According to DFT (PBEsol), interstitial O at the coincidence interface of B20 CoSi(001) with Ru(0001) (one solute atom per 0.96 nm², matched at 5:15 surface cells, rotated by 11.6°, Ru strained by 2.5% and -1.4%) (remark: not checked against measurements; an idealized interface, with no sites tried inside the Ru; the interface was relaxed in a higher electronic state) has a segregation energy from an interstitial site in bulk CoSi (negative if bound) (most stable site) of -1.87 eV.
At the DFT (PBEsol) level, interstitial hydrogen at the coincidence boundary between B20-type CoSi(001) and the Ti-terminated TiN(111) surface (Γ = 1/1.15 atoms/nm², 6:15 interface supercell, twisted by 0°, TiN lattice strained 1.5% and -2.4%) (remark: not checked against measurements; an idealized interface, with no sites tried inside the TiN; the interface was relaxed in a higher electronic state) shows a segregation energy from an interstitial site in bulk CoSi (negative if bound) (most stable site) of -0.98 eV.